S at an interstitial site in cubic NiP2 was studied in r2SCAN, where its difference in total cell magnetic moment (with minus without one interstitial S atom) equals 0.00 μB.